Crystal & Symmetry & Functional & V/N [Å³ per atom] \\
\hline
Nb2W3 & No. 166 & OFR2 & 16 \\